Within DFT-HSE06, a pair made of an O vacancy and a W-on-Hf substitution in m-HfO$_{2}$ (at the O site with 3 Hf neighbors (average distance 2.08 Å), spin moment 2 μB in the -2 charge state and 1 μB in the -3 charge state) (remark: the spin is unsure; such values missed their lab check) is found to have a relaxation energy (charge -2, from the geometry of charge -3) of 0.78 eV, a Huang Rhys factor (charge -2, from the geometry of charge -3) of 22, an effective phonon energy (charge -2, along the -2/-3 configuration coordinate) of 27 meV, a relaxation energy (charge -3, from the geometry of charge -2) of 0.77 eV, a Huang Rhys factor (charge -3, from the geometry of charge -2) of 21 and an effective phonon energy (charge -3, along the -2/-3 configuration coordinate) of 28 meV.

A pair made of an O vacancy and a F-on-O substitution in alpha-Al$_{2}$O$_{3}$ (R-3c) (M$_{tot}$ = 0 μ_B at q = +3, M$_{tot}$ = 1 μ_B at q = +2, metastable state at q = +3) was studied in DFT-r2SCAN (remark: the pair isn't bound at some charges; such values missed their lab check), where its relaxation energy (charge +3, from the geometry of charge +2) equals 1.53 eV, its Huang Rhys factor (charge +3, from the geometry of charge +2) equals 25, its effective phonon energy (charge +3, along the +3/+2 configuration coordinate) equals 53 meV, its relaxation energy (charge +2, from the geometry of charge +3) equals 1.56 eV, its Huang Rhys factor (charge +2, from the geometry of charge +3) equals 25 and its effective phonon energy (charge +2, along the +3/+2 configuration coordinate) equals 53 meV.